1. Pu2ClF6 (Immm, no. 71): r2SCAN+U transport spin polarization 100 %
2. Cs3RbPu2Br9 (C2/m, no. 12): r2SCAN+U transport spin polarization 100 %
3. K2US3 (C2/m, no. 12): r2SCAN+rVV10 transport spin polarization 100 %
4. Na4PaNp3N8 (R-3m, no. 166): DFT-r2SCAN transport spin polarization 100 %
5. HgPu(SO4)2 (C2/m, no. 12): r2SCAN+rVV10 transport spin polarization 100 %
6. Rb2UPuS4 (P2/m, no. 10): r2SCAN+rVV10 transport spin polarization 100 %
7. Ba2CaCu2MoO8 (P4/mmm, no. 123): r2SCAN+U transport spin polarization 4 %
8. K3CaCr2Cl9 (P-3m1, no. 164): r2SCAN+U+rVV10 transport spin polarization 100 %
9. Am2O2At (C2/m, no. 12): DFT-r2SCAN transport spin polarization 100 %
10. Ca5Pu3N8 (R-3m, no. 166): DFT-r2SCAN transport spin polarization 100 %
11. CeCuF5 (C2/c): DFT-r2SCAN transport spin polarization -94 %
12. PaSe2S (P21/m, no. 11): r2SCAN+rVV10 transport spin polarization -44 %
13. C2H12FeN10O6 (P-1, no. 2): r2SCAN+rVV10 transport spin polarization -100 %
14. Sr10Nb5O14N5 (C2/m, no. 12): DFT-r2SCAN transport spin polarization 1 %
15. Hg2PuF4 (C2/m): r2SCAN+U transport spin polarization -34 %
16. FrCoS2 (Immm, no. 71): r2SCAN+rVV10 transport spin polarization 5 %
17. Na2ZnF5 (Immm): DFT-r2SCAN transport spin polarization -100 %
18. Ba2IrO4 (I41/acd, no. 142): DFT-r2SCAN transport spin polarization -93 %
19. Y2CrZnAs2O2 (P-4m2, no. 115): DFT-r2SCAN transport spin polarization 100 %
20. CsPtNpS3 (Cmcm, no. 63): r2SCAN+rVV10 transport spin polarization 21 %
21. PbYb2AlF9 (P-1, no. 2): DFT-r2SCAN transport spin polarization 82 %
22. Rb3Ce3MgSe8 (R-3m, no. 166): r2SCAN+rVV10 transport spin polarization 100 %
23. CuMg4O5 (I4/mmm, no. 139): r2SCAN+U transport spin polarization -100 %
24. Pu2Ti2O5S2 (I4/mmm, no. 139): DFT-r2SCAN transport spin polarization 99 %
25. orthorhombic Ruddlesden–Popper La-4310 (Cmce, no. 64): r2SCAN+U transport spin polarization 100 %
26. Cr(PO4)(OH) (P-1, no. 2): r2SCAN+U transport spin polarization 100 %
27. Ba4SbS2 (Cmcm, no. 63): r2SCAN+rVV10 transport spin polarization -52 %
28. LaCuON (P4/nmm): DFT-r2SCAN transport spin polarization -100 %
29. Cs2KCu2Cl6 (C2/m, no. 12): r2SCAN+U+rVV10 transport spin polarization -100 %
30. Fr4Pa3Si4O17 (C2/m, no. 12): DFT-r2SCAN transport spin polarization 100 %
31. SrEuAu2Sb2 (P-3m1, no. 164): r2SCAN+rVV10 transport spin polarization 23 %
32. BaSr3Pd2O4F4 (P4mm): DFT-r2SCAN transport spin polarization -14 %